Calculated properties

ordered Hf0.5Zr0.5O2 (space group Pc), pair made of an interstitial H atom and a vacant O site (H_i–Va_O), polar orthorhombic phase, Hf and Zr in alternate (001) planes, charge +1, at a 3-fold site of O, C1 symmetry, local vibrational mode: the 2nd highest of 3 by HSE06 at r2SCAN's lattice (remark: the H fills the vacancy; the structure may be metastable in r2SCAN) → harmonic wavenumber ν̃ 976 cm-1
w-ZnO:Cd with Cd at 25% of cation sites, (0001) film, +2% biaxial strain, one Zn36Cd12O48 SQS, single-domain by DFT-LDA (remark: the same calculation in r2SCAN+rVV10 missed its lab check; the gap is narrow, which makes responses unsure) → out-of-plane d33,f of a substrate-clamped film 10.88 pm/V
the reaction Ru(PhEt)(chd)* → Ru(chd)* + PhEt* on Ru(0001) precovered with 5.0 O per nm², 1.59 nm² cell, PhEt: ethylbenzene, chd: 1,3-cyclohexadiene by rev-vdW-DF2 (remark: this method missed its lab check on clean surfaces' barriers; any barrier to entering the layer is left out; DFT didn't follow the whole path; the saddle is mainly another motion than the bond's breaking) → transition-state energy referenced to the vapor-phase reactant -0.72 eV
Al(N(CH3)2)3F/RhAl(110) (Al/Rh termination) by optB88-vdW//rev-vdW-DF2 (remark: the same calculation in rev-vdW-DF2 missed its lab check) → formation energy E_f with respect to solid aluminum and gaseous CH4, NH3, HF and H2 0.47 eV
gaseous triplet CuH(SiH3)(hfac), hfac: hexafluoroacetylacetonate by ωB97X-D3(BJ) (remark: a species has a lower, rearranged form; a species is a high-lying triplet, not what would really form) → permanent electric dipole moment (μ) 2.60 D
gas-phase dissociative electron attachment e⁻ + Si(OMe)3(OiPr) → Si(OMe)3⁻ + OiPr by PBE0-D3(BJ)//ωB97X-D3(BJ) (remark: not checked against measurements) → thermodynamic threshold (T = 0 K) 3.82 eV
amorphous ternary oxide containing indium and gallium in a mole ratio of 3 to 1, O atom (bonded to 2 In and 1 Ga; 1.77 Å from the defect) at interstitial H (charge -1; as a hydroxyl; nearest metals In at 2.6 Å, In at 2.8 Å, In at 2.8 Å, In at 2.9 Å and Ga at 3.0 Å) by LAK on r2SCAN geometries (remark: such values missed their lab check; a learned potential made the glass; the structure isn't a minimum in HSE06; it may ionize in a larger cell; metals trap two of the electrons, and in HSE06 such forms are almost never as stable as charge +1; includes a lasting rearrangement of the glass) → ¹⁷O quadrupolar coupling constant C_Q 4.66 MHz
clean RuAl(110) slab, surface Al atom (bonded to 6 Ru and 3 Al, and to Cl of the adsorbate; level with the adsorbate-free surface's top heavy atom) beside reacted SiMe3Cl (split into C2H6Si (on Ru), CH3 (on Ru) and Cl (on Al and Ru)), coverage 1.00 × 10¹⁴ cm⁻² by r2SCAN on r2SCAN+rVV10 geometries (remark: other products may be lower) → Q_Bader of Al (ground state) 1.85 e, Bader charge of Al with the core hole (hole charge included) 0.52 e
tetragonal P42/nmc ZrO2 co-doped with La on 6.25% of cation sites and H on 3.12% of anion sites, fully relaxed, single Zr30La2O62H2 SQS by r2SCAN meta-GGA (remark: not checked against measurements) → ε_∞ (mean) 5.06
ClF3 adsorbed on fluorinated β-Ga2O3(010), with 2.9 terminal F and 8.7 bridging F per nm², coverage 0.73 per nm², intact by rev-vdW-DF2//r2SCAN+rVV10 (remark: not checked against measurements; the surface is metastable, as it has a lower form) → binding energy to the surface (negative if bound) -1.18 eV
the reaction CH3CHCH* → CH3CCH* + H* on Al/Sc-terminated Al3Sc(111) by rev-vdW-DF2 (remark: not checked against measurements) → ΔE of reaction with adsorbates at infinite separation -0.30 eV
amorphous In-Zn oxide (In:Zn = 5:1), In atom (neighbours O at 2.01, 2.04, 2.09 and 2.10 Å; nearest metal In at 3.16 Å; 2.5 Å from the defect) at interstitial H (charge +1; as a hydroxyl; nearest metals In at 2.5 Å, In at 2.7 Å, In at 2.8 Å, In at 2.8 Å and In at 2.9 Å) by r2SCAN meta-GGA (remark: such values missed their lab check, which had only other elements; a learned potential made the glass) → ¹¹⁵In quadrupole coupling C_Q (eQV_zz/h) -213 MHz, asymmetry parameter of the nuclear quadrupole interaction 0.33
monoclinic ZrO2 (space group P21/c), Ga atom occupying a Zr lattice site (Ga_Zr), 1E20 defects/cm3, charge -1 each, free-carrier scattering off, lattice constants a < b < c by PBEsol (partly with r2SCAN force constants) + T-matrix and Boltzmann transport (remark: the same calculation in r2SCAN missed its lab check on dopants that give free carriers; the defect's scattering is probably a little low; the host's anharmonic force constants fit less well than usual) → lattice thermal conductivity along the a axis at room temperature 9.06 W m⁻¹ K⁻¹, b-axis lattice thermal conductivity κ_lat at room temperature 10.6 W m⁻¹ K⁻¹, lattice thermal conductivity perpendicular to the ab plane at room temperature 8.16 W m⁻¹ K⁻¹
dissociative electron ionisation of an isolated B(GeH3)Cl2 molecule giving neutral B(GeH3)Cl, Cl⁺ and 2 outgoing electrons by B2GP-PLYP-D3(BJ)//ωB97X-D3(BJ) (remark: not checked against measurements) → thermodynamic threshold (T = 0 K) 17.92 eV
hydroxylated rutile SnO2(110), with 4.7 terminal OH and 4.7 bridging OH per nm², after adsorbing 1.6 HCl per nm², removal of one surface atom as H2O(g), 1.29 nm² cell by HSE06//r2SCAN+rVV10 (remark: not checked against measurements; an upper bound; sensitive to the slab's thickness) → energy required for removal at the least strongly held site found, any ligands being taken from the surface 0.73 eV
reaction N2* → 2 N* on Al-terminated Al3Ti(110) by rev-vdW-DF2 (remark: not checked against measurements) → ΔE of reaction with adsorbates at infinite separation -1.97 eV
the reaction Ta(CH3CH(CH2)CH3)Cl4* → TaCl4* + CH3CH(CH2)CH3* on Al-terminated Al3Ta(110) by harmonic transition-state theory on rev-vdW-DF2 (remark: this method missed its lab check on barriers) → log₁₀ of the forward rate constant k_f (s⁻¹) at 200 °C 7.9, log₁₀ of the forward rate constant k_f (s⁻¹) at 300 °C 8.8, log₁₀ of the forward rate constant k_f (s⁻¹) at 400 °C 9.4
cubic diamond (C), Sb substitutional (Sb_C), net spin moment: 0 μB for charge +1, 1 μB for charge 0 by r2SCAN meta-GGA (remark: one charge would lose its carrier to a band; depends on the cell's size; such values missed their lab check) → lattice relaxation energy in charge state +1, starting from the relaxed structure of charge state 0 0.08 eV, dimensionless Huang–Rhys coupling constant S for the defect relaxing in charge state +1 from its charge 0 geometry 1.9, effective phonon energy ħΩ in charge state +1, along the +1/0 configuration coordinate 43 meV, lattice relaxation energy in charge state 0, starting from the relaxed structure of charge state +1 0.02 eV, dimensionless Huang–Rhys coupling constant S for the defect relaxing in charge state 0 from its charge +1 geometry 0.68, effective phonon energy ħΩ in charge state 0, along the +1/0 configuration coordinate 29 meV
interstitial carbon in the (101)[010] symmetrical tilt boundary of θ-phase CuAl2, areal solute density 1.08 atoms/nm² by r2SCAN + Landauer transport (remark: this method missed its lab check on pure metals' clean boundaries; a lower structure of the clean boundary exists) → excess specific resistance relative to the clean boundary 0.049 fΩ m², resistance–area product (RA) 0.719 fΩ m², R̄ 41.2 %, Landauer conductance per unit area 0.5739 ×10¹⁵ S/m²
4H-SiC, F atom occupying a C lattice site (F_C), 4H crystal, -1 charged defects at 1E20 cm^-3, F relaxes away from the C h-site, no scattering by free electrons or holes by PBEsol (partly with r2SCAN force constants) + T-matrix and Boltzmann transport (remark: the same calculation in r2SCAN missed its lab check on dopants that give free carriers; the defect's scattering is probably a little low; from a small supercell, whose images affect the defect strongly) → average phonon-defect scattering rate at 2 THz due to force-constant changes only 0.97 ns⁻¹, average phonon-defect scattering rate at 3 THz due to force-constant changes only 6.5 ns⁻¹, average phonon-defect scattering rate at 4 THz due to force-constant changes only 37 ns⁻¹, average phonon-defect scattering rate at 6 THz due to force-constant changes only 230 ns⁻¹, average phonon-defect scattering rate at 8 THz due to force-constant changes only 170 ns⁻¹, average phonon-defect scattering rate at 12 THz due to force-constant changes only 120 ns⁻¹
amorphous ternary oxide containing indium and zinc in a mole ratio of 1 to 1, Zn atom (bonded to 4 O; 3.94 Å from the defect) at an O vacancy (charge 0; the missing O was bonded to 2 In and 1 Zn; nearest metals In at 1.7 Å, Zn at 2.0 Å, In at 2.2 Å, In at 3.1 Å and Zn at 3.8 Å) by LAK on r2SCAN geometries (remark: such values missed their lab check; a learned potential made the glass) → electric quadrupole interaction constant C_Q(⁶⁷Zn) 28.5 MHz
ferroelectric orthorhombic (Pca2_1) ZrO2 with 3.12% uncompensated oxygen vacancies (per O site), film orientation: (001), biaxial strain: 0%, cell: Zr32O62, single domain, long axis: 1, polarization direction (fluorite reference): 3 by r2SCAN meta-GGA (remark: not checked against measurements) → out-of-plane d33,f of a substrate-clamped film -5.28 pm/V
amorphous InGaZnO4, O atom (bonded to 2 Ga and 1 Zn; 3.03 Å from the defect) at an O vacancy holding one H (charge -1; as H on metal; the missing O was bonded to 1 In, 1 Ga and 1 Zn; nearest metals In at 1.6 Å, Ga at 1.7 Å, Zn at 2.5 Å, Zn at 2.7 Å and Ga at 3.7 Å) by r2SCAN meta-GGA (remark: such values missed their lab check; a learned potential made the glass; metals trap two of the electrons, and in HSE06 such forms are almost never as stable as charge +1) → ¹⁷O quadrupolar coupling constant C_Q 4.71 MHz, asymmetry parameter of the nuclear quadrupole interaction 0.47
MeCp-covered Ir(211), 1.09 nm² of surface per periodic cell by RPBE//rev-vdW-DF2 (remark: not checked against measurements; a forced packing, past saturation) → mean formation energy per adsorbate at 3.7 per nm², against CH4(g) and H2(g) 7.25 eV